Relaxed structures from a DFT study of N on S's site next to N on S's site in WS2 (P63/mmc); 2H polytype, at the measured lattice

They can include metastable forms, forms that only their symmetry keeps from distorting, and reference structures, such as a clean host or a free molecule. Many lattices were held, and may come from another functional. Learned potentials proposed many of the starting structures, and made any amorphous part.

A supercell with the defect (2 N, 46 S and 24 W atoms), relaxed in r2SCAN:
72
Lattice="-9.459 5.4612 0 -9.459 -5.4612 0 3.153 0 12.323" pbc="T T T"
S -7.879 -4.556 1.496
S -12.609 -1.822 1.495
S -9.454 -1.824 1.496
S -6.299 -1.821 1.496
S -3.143 -1.817 1.495
S -14.183 0.91 1.495
S -11.029 0.911 1.494
S -7.879 0.909 1.494
S -4.724 0.908 1.494
S -1.571 0.904 1.495
S -9.455 3.647 1.49
S -6.307 3.644 1.494
W -9.455 -3.645 3.059
W -6.301 -3.643 3.057
W -14.184 -0.913 3.058
W -11.029 -0.913 3.057
W -7.877 -0.913 3.06
W -4.723 -0.913 3.06
W -1.57 -0.912 3.062
W -12.605 1.82 3.057
W -9.453 1.821 3.056
W -6.301 1.817 3.054
W -3.147 1.816 3.057
W -7.879 4.548 3.062
S -7.878 -4.55 4.624
S -12.605 -1.824 4.62
S -9.455 -1.822 4.625
S -6.301 -1.823 4.625
S -3.148 -1.822 4.627
S -14.183 0.911 4.621
S -11.029 0.909 4.623
S -7.877 0.909 4.623
S -4.726 0.909 4.625
S -1.574 0.909 4.628
S -9.456 3.636 4.624
S -6.3 3.635 4.619
S -14.185 -0.911 7.543
S -7.882 4.55 7.543
S -6.305 -3.653 7.713
S -9.463 -3.642 7.716
S -11.039 -0.914 7.734
S -7.878 -0.924 7.74
S -4.731 -0.923 7.74
S -1.569 -0.913 7.734
S -12.604 1.819 7.715
S -9.445 1.825 7.727
S -6.304 1.832 7.734
S -3.162 1.826 7.728
W -7.887 -4.639 9.23
W -14.183 0.823 9.229
W -6.305 3.74 9.231
W -6.305 -1.851 9.291
W -12.703 -1.768 9.252
W -9.461 -1.83 9.288
W -3.149 -1.831 9.287
W -11.024 0.922 9.282
W -7.872 0.91 9.29
W -4.738 0.91 9.291
W -1.586 0.922 9.284
W -9.366 3.692 9.251
N -14.229 -0.922 10.246
N -7.839 4.539 10.246
S -6.303 -3.752 10.819
S -9.429 -3.685 10.827
S -11.079 -0.915 10.824
S -7.879 -0.928 10.847
S -4.728 -0.929 10.847
S -1.528 -0.917 10.823
S -12.637 1.775 10.827
S -9.424 1.864 10.833
S -6.304 1.899 10.82
S -3.184 1.865 10.833

A supercell with the defect (2 N, 46 S and 24 W atoms), relaxed in HSE06:
72
Lattice="-9.459 5.4612 0 -9.459 -5.4612 0 3.153 0 12.323" pbc="T T T"
S -7.879 -4.556 1.506
S -12.608 -1.821 1.505
S -9.454 -1.823 1.506
S -6.299 -1.82 1.506
S -3.143 -1.817 1.506
S -14.183 0.91 1.505
S -11.029 0.911 1.504
S -7.879 0.91 1.504
S -4.724 0.908 1.504
S -1.57 0.905 1.505
S -9.454 3.647 1.502
S -6.306 3.644 1.505
W -9.454 -3.644 3.058
W -6.301 -3.643 3.056
W -14.183 -0.912 3.056
W -11.029 -0.912 3.056
W -7.877 -0.912 3.058
W -4.723 -0.912 3.058
W -1.57 -0.912 3.06
W -12.605 1.821 3.056
W -9.453 1.821 3.055
W -6.3 1.818 3.053
W -3.147 1.817 3.056
W -7.879 4.549 3.06
S -7.878 -4.549 4.61
S -12.605 -1.823 4.607
S -9.454 -1.821 4.611
S -6.301 -1.822 4.611
S -3.148 -1.822 4.613
S -14.182 0.911 4.607
S -11.028 0.909 4.609
S -7.877 0.91 4.609
S -4.725 0.909 4.61
S -1.573 0.91 4.613
S -9.456 3.637 4.611
S -6.3 3.636 4.606
S -14.187 -0.911 7.557
S -7.881 4.55 7.557
S -6.305 -3.657 7.726
S -9.464 -3.643 7.729
S -11.042 -0.913 7.749
S -1.567 -0.912 7.749
S -12.603 1.818 7.728
S -9.443 1.827 7.741
S -3.166 1.828 7.743
S -7.878 -0.926 7.752
S -4.731 -0.925 7.752
S -6.304 1.833 7.751
W -7.889 -4.64 9.232
W -14.181 0.821 9.231
W -6.306 3.744 9.237
W -6.305 -1.853 9.291
W -12.708 -1.766 9.256
W -9.461 -1.832 9.288
W -3.15 -1.833 9.288
W -11.023 0.924 9.284
W -7.873 0.907 9.291
W -4.738 0.907 9.292
W -1.588 0.924 9.286
W -9.362 3.694 9.254
N -14.23 -0.922 10.237
N -7.839 4.539 10.236
S -6.304 -3.751 10.808
S -9.431 -3.684 10.816
S -11.078 -0.915 10.811
S -7.879 -0.931 10.836
S -4.728 -0.932 10.836
S -1.53 -0.916 10.811
S -12.636 1.776 10.816
S -9.423 1.862 10.823
S -6.305 1.891 10.808
S -3.186 1.863 10.824

A supercell with the defect (2 N, 46 S and 24 W atoms), relaxed in PBEsol:
72
Lattice="-9.459 5.4612 0 -9.459 -5.4612 0 3.153 0 12.323" pbc="T T T"
S -7.879 -4.557 1.496
S -12.609 -1.823 1.492
S -9.453 -1.826 1.493
S -6.299 -1.823 1.493
S -3.143 -1.819 1.495
S -14.183 0.907 1.493
S -11.028 0.91 1.491
S -7.879 0.909 1.491
S -4.723 0.906 1.491
S -1.569 0.904 1.495
S -9.453 3.644 1.494
S -6.305 3.642 1.495
W -9.454 -3.646 3.059
W -6.3 -3.645 3.056
W -14.182 -0.915 3.058
W -11.029 -0.914 3.055
W -7.876 -0.915 3.057
W -4.722 -0.915 3.058
W -1.57 -0.914 3.063
W -12.605 1.818 3.056
W -9.452 1.818 3.055
W -6.299 1.815 3.053
W -3.146 1.815 3.056
W -7.878 4.546 3.064
S -7.877 -4.551 4.625
S -12.604 -1.825 4.62
S -9.454 -1.822 4.623
S -6.301 -1.824 4.623
S -3.149 -1.825 4.626
S -14.182 0.909 4.621
S -11.028 0.906 4.621
S -7.876 0.907 4.621
S -4.725 0.907 4.623
S -1.574 0.908 4.627
S -9.456 3.634 4.626
S -6.299 3.633 4.622
S -14.185 -0.909 7.544
S -7.884 4.552 7.544
S -6.306 -3.652 7.713
S -9.464 -3.641 7.718
S -11.041 -0.912 7.736
S -7.879 -0.922 7.741
S -4.731 -0.921 7.741
S -1.569 -0.911 7.736
S -12.605 1.82 7.716
S -9.447 1.827 7.728
S -6.304 1.834 7.734
S -3.162 1.827 7.729
W -7.887 -4.635 9.232
W -14.184 0.827 9.231
W -6.306 3.738 9.232
W -12.703 -1.768 9.255
W -9.463 -1.828 9.289
W -6.306 -1.849 9.29
W -3.149 -1.829 9.288
W -11.025 0.923 9.284
W -7.874 0.912 9.29
W -4.738 0.911 9.292
W -1.587 0.923 9.287
W -9.368 3.692 9.253
N -14.229 -0.92 10.242
N -7.84 4.541 10.241
S -9.429 -3.68 10.829
S -6.304 -3.742 10.819
S -11.078 -0.915 10.825
S -7.879 -0.926 10.849
S -4.729 -0.927 10.849
S -1.531 -0.917 10.825
S -12.638 1.78 10.828
S -9.427 1.863 10.835
S -6.305 1.897 10.821
S -3.182 1.864 10.835

A supercell with the defect (2 N, 46 S and 24 W atoms), relaxed in RPBE:
72
Lattice="-9.459 5.4612 0 -9.459 -5.4612 0 3.153 0 12.323" pbc="T T T"
S -7.879 -4.559 1.475
S -12.608 -1.824 1.477
S -9.453 -1.825 1.478
S -6.299 -1.822 1.478
S -3.142 -1.819 1.476
S -14.183 0.908 1.476
S -11.028 0.909 1.476
S -7.879 0.907 1.475
S -4.723 0.906 1.475
S -1.57 0.902 1.475
S -9.454 3.646 1.469
S -6.306 3.642 1.474
W -9.454 -3.647 3.057
W -6.301 -3.646 3.055
W -14.183 -0.915 3.056
W -11.028 -0.915 3.056
W -7.876 -0.915 3.058
W -4.721 -0.915 3.059
W -1.569 -0.914 3.059
W -12.604 1.818 3.055
W -9.452 1.819 3.054
W -6.3 1.815 3.053
W -3.146 1.814 3.055
W -7.879 4.546 3.059
S -7.878 -4.552 4.639
S -12.604 -1.826 4.636
S -9.454 -1.824 4.641
S -6.3 -1.825 4.641
S -3.147 -1.824 4.642
S -14.182 0.909 4.636
S -11.027 0.908 4.638
S -7.876 0.908 4.638
S -4.725 0.907 4.64
S -1.573 0.907 4.642
S -9.456 3.635 4.639
S -6.3 3.633 4.635
S -14.186 -0.909 7.537
S -7.884 4.552 7.537
S -6.306 -3.651 7.697
S -9.464 -3.64 7.7
S -11.04 -0.912 7.717
S -7.879 -0.922 7.723
S -4.731 -0.921 7.722
S -1.57 -0.911 7.718
S -12.604 1.821 7.698
S -9.446 1.826 7.71
S -6.305 1.833 7.719
S -3.163 1.827 7.712
W -7.889 -4.631 9.234
W -14.183 0.831 9.233
W -6.306 3.737 9.238
W -12.7 -1.769 9.256
W -9.463 -1.828 9.288
W -6.306 -1.849 9.29
W -3.149 -1.829 9.288
W -11.024 0.924 9.283
W -7.874 0.911 9.29
W -4.738 0.911 9.291
W -1.588 0.924 9.285
W -9.371 3.691 9.254
N -14.227 -0.919 10.268
N -7.842 4.542 10.268
S -9.431 -3.681 10.845
S -6.304 -3.744 10.837
S -11.077 -0.914 10.841
S -1.531 -0.915 10.841
S -12.637 1.779 10.845
S -6.305 1.896 10.839
S -7.879 -0.926 10.864
S -4.729 -0.927 10.864
S -9.427 1.863 10.851
S -3.183 1.864 10.851
